{"compound": "amorphous SiO2 with 4.1×10¹⁴ OH/cm²", "system": "RuO4 adsorbed, 1.45 nm² cell, gas at 10 Pa", "method": "transition-state theory on optB88-vdW//r2SCAN+rVV10", "remark": "not checked against measurements; one patch of a glass that a learned potential made; the slab has a lower form", "log10 θeq of the intact molecule at 250 °C, neglecting reactions": -5.3}